We ran PET-OMat-S+D3(BJ) (machine-learned potential) on monoclinic Cl2 V1 (C2/m) (+1.5% equibiaxial strain in (001)) (remark: doubtful: it relaxed to a cell whose proportions differ from the given one's by over 8%) and found that its E(ε) − E(0) is 2.457 meV/atom and its mean in-plane stress σ_∥ (positive = tensile) is 1.322 GPa.
We ran GGA-PBE on InAlMgO4 (R3m) (+3% shear strain between [11-20] and [0001]) and found that its E(ε) − E(0) is 2.268 meV/atom and its shear stress τ is 2.094 GPa.
We ran PET-OMat-S (machine-learned potential) on an atomically thin sheet of ordered CrI0.5Br2.5 (in-plane strain: -1%, biaxial) and found that its E(ε) − E(0) is 1.122 meV/atom and its mean normal membrane stress (tension positive) is -0.396 N/m.
We ran r2SCAN meta-GGA on hexagonal Ag1 Al2 Cu1 (P-6m2) (-1% equibiaxial strain in (0001)) (remark: doubtful) and found that its E(ε) − E(0) is 2.326 meV/atom.